{"formula": "Rb2TlCl5", "sg": "I4mm", "xc": "DFT-HSE06", "onset of strong absorption (10 per μm) [eV]": 4.170, "reflectance at 589 nm [%]": 6.536, "refractive index at 589 nm": 1.687, "extinction coefficient at 589 nm": 0.000, "refractive index at 193 nm": 2.076, "extinction coefficient at 193 nm": 0.700}